First-principles data

r²SCAN+rVV10 gives P-6m2 MoC(11-20) on Pna21 BeSiN2(010) a shortest distance across the interface of 1.59 Å and a dipole potential step across the interface of 0.17 eV.

r²SCAN+rVV10 with HSE06 band edges predicts that Pm-3m ZrIr3(110) on Ia-3 La2O3(110) (remark: this method failed a lab check: a barrier's change between two metals on one substrate) has a Schottky barrier height for electrons of 1.25 eV and a Schottky barrier height for holes of 3.66 eV.

r²SCAN with HSE06 band edges gives Ca₅Ag₃ on Si (110) (remark: this method failed its lab check) a Schottky barrier height for electrons of 0.61 eV and a Schottky barrier height for holes of 0.51 eV.

r²SCAN with HSE06 band edges gives NiSi on Si (100) (remark: this method failed its lab check) a Schottky barrier height for electrons of 0.57 eV and a Schottky barrier height for holes of 0.55 eV. Measurements on NiSi on Si find a Schottky barrier for electrons of 0.65 eV (without dopant segregation) and a Schottky barrier for holes of 0.4 eV (p-type, optical barrier height).

a dielectric-dependent hybrid + SOC gives the β-Al₀.₇₅In₀.₅Ga₀.₇₅O₃/β-Al₀.₇₅Ga₁.₂₅O₃ heterojunction, (010) orientation, at the in-plane lattice constant of β-Al₁.₂₅In₀.₅Ga₀.₂₅O₃ a conduction-band offset (β-Al₀.₇₅Ga₁.₂₅O₃ minus β-Al₀.₇₅In₀.₅Ga₀.₇₅O₃) of 0.756 eV, a theoretical energy gap of β-Al₀.₇₅In₀.₅Ga₀.₇₅O₃ of 4.964 eV and a theoretical energy gap of β-Al₀.₇₅Ga₁.₂₅O₃ of 5.715 eV.

r²SCAN with hybrid band edges predicts that the amorphous Nb₀.₈Ti₀.₂O₂.₀₆N₀.₂₃/4H-SiC interface (remark: a learned potential made the glass) has a valence-band offset ΔEv (barrier for holes) of 1.671 eV.

dielectric-dependent PBE0 predicts that the amorphous Ti₀.₇Nb₀.₃O₁.₈₄N₀.₂/GaN interface (remark: a learned potential made the glass) has a theoretical electronic band gap of the insulating layer of 4.100 eV.

HSE06 + SOC gives the AlAs₀.₅P₀.₅/Hg₀.₁₈₇₅Mg₀.₈₁₂₅S₀.₇₅Se₀.₂₅ heterojunction, (110) orientation, at the in-plane lattice constant of Ge a valence-band offset (AlAs₀.₅P₀.₅ minus Hg₀.₁₈₇₅Mg₀.₈₁₂₅S₀.₇₅Se₀.₂₅) of 1.255 eV, a theoretical energy gap of AlAs₀.₅P₀.₅ of 2.000 eV and a theoretical energy gap of Hg₀.₁₈₇₅Mg₀.₈₁₂₅S₀.₇₅Se₀.₂₅ of 2.879 eV.

r2SCAN predicts that crystalline Ta3MoN4 on amorphous HfO2 (remark: a learned potential made the glass) has a work function of the separated electrode of 5.031 eV and a work of adhesion Wad for rigid separation of 1.308 J m⁻².

r²SCAN+rVV10 predicts that R-3c Al2O3(0001) on Fm-3m Pt(111), which rearranged (remark: an idealized interface; this method failed its lab check) has an ion-relaxed inverse interfacial capacitance Ci⁻¹ of -1.2 m²/F and an interface contribution to EOT (relaxed ions) of -0.4 Å.

r²SCAN+rVV10 gives SrNb₄O₆ (001)/CaS (100) (remark: this method failed a lab check: work of separation) a work of separation of 1.54 J m⁻².

r²SCAN+rVV10 predicts that Ta (110) deposited on LiYF₄ (112) has an interfacial separation of 2.02 Å.

r²SCAN+rVV10 gives TaO₂ (100)/NdSb (100) a work of separation of 0.95 J m⁻², a shortest distance across the interface of 2.26 Å and a ΔΦ (TaO₂ relative to NdSb) of 0.27 eV.

r²SCAN+rVV10 with HSE06 band edges gives a LaVO₄ (001)/HgCdO₂ (100) junction a valence-band offset (LaVO₄ minus HgCdO₂) of -1.44 eV and a conduction-band offset (LaVO₄ minus HgCdO₂) of 1.83 eV.

HSE06 + SOC predicts that the Al₀.₉₃₇₅Ga₀.₀₆₂₅N/Al₀.₃₁₂₅Ga₀.₆₈₇₅N heterojunction, (0001) orientation, at the in-plane lattice constant of AlN (remark: this method failed a lab check: barrier for holes) has a valence-band offset (Al₀.₉₃₇₅Ga₀.₀₆₂₅N minus Al₀.₃₁₂₅Ga₀.₆₈₇₅N) of -0.599 eV.

r²SCAN+rVV10 gives TiN (001) deposited on NbB (010) a work of separation of 2.65 J m⁻², an interfacial work of adhesion (bounded above by 2γ of the metal) of 2.65 J m⁻², a wetting angle θ of 61 ° and an interfacial separation of 2.23 Å.